## α-cristobalite SiO2(101) with 4.9 single silanols per nm², etch step (*O)3SiF + HF(g) + H2O(g) → (*O)2SiF2 + *OH + H2O(g) (HF breaking the Si-O back bond, with H2O as the proton's relay; biaxially strained by +4%), 1.76 nm² cell
r2SCAN+rVV10 results
q<sub>TS</sub>(Si) of the reacting atom (Bader): 3.38 e
q<sub>TS</sub>(F) of the reacting atom (Bader): -0.85 e

## amorphous Si<sub>3</sub>N<sub>4</sub> with 4.3×10¹⁴ cm⁻² NH<sub>2</sub> and 4.3×10¹⁴ cm⁻² NH, reaction [C2H3O2]* + HfI4 → I* + [C2H3O2]HfI3 at a full inhibitor layer of acetic acid (bound by AcOH + NH2* → C2H3O2* + NH3; 4.3 per nm²), 1.16 nm² periodic slab model
r2SCAN+rVV10 results
remark: one patch of a glass that a learned potential made; the slab has a lower form
Bader atomic charge of the Si atom taking part in the reaction, at the transition state: 2.81 e
Bader atomic charge of the O atom taking part in the reaction, at the transition state: -1.29 e
Bader atomic charge of the Hf atom taking part in the reaction, at the transition state: 2.28 e
Bader atomic charge of the I atom taking part in the reaction, at the transition state: -0.36 e